compound & system & theory & remark & result \\
\hline
zinc-blende gallium phosphide & vacancy-vacancy pair (V_P–V_Ga), charge 0, atom: P with 4 Ga at 2.31 to 2.41 Å, 3.9 Å from the defect & r²SCAN & - & ground-state Bader charge of P -0.80 e; Bader charge difference Δq of P (defective minus pristine crystal) 0.00 e \\
ZB indium phosphide & H-B pair (H_i–B_In), charge -1, atom: P with 3 In at 2.52 Å, 2.3 Å from the defect & r²SCAN & - & ground-state Bader charge of P -0.73 e; Bader charge difference Δq of P (defective minus pristine crystal) 0.09 e \\
P on Ni's site in amorphous Ni60Nb40 & mean over sites & r²SCAN & a learned potential made the glass & net Bader charge of P -1.08 e; Bader volume of P 15.6 Å3; magnetic moment per P atom 0 Bohr magnetons; first-neighbour distance of the P atom 2.20 angstrom \\